First-principles data

Compound	Space group	Method	Remark	Excess enthalpy over a mechanical mixture of P4/mmm La5Ag4Cu and P4/mmm La5Ag4Zn [meV per atom]
La10Ag8ZnCu	I4/mmm	HSE06	doubtful: it includes the strain energy of another functional's geometry	3.088